DFT results

[optB88-vdW] Zn₂CaO₃ in Immm, #71, at 5 gigapascals: V/N = 11.4 Å^3/atom